Simulation summary

PBE+D3 run on monoclinic Bi2Sb2STe3Se2 (#6) (remark: doubtful: it includes the strain energy of another functional's geometry) finished: energy of mixing from Bi2Sb2STe5 and Bi2Sb2SSe5 in the Pm structure = 4.089 meV/atom